Calculated properties

formula, symmetry, system, theory, volume [Å³ per atom]
tetragonal BiNi₆V, P4/mmm, "biaxial ε∥ = -1%, (001) plane", r2SCAN, 12.2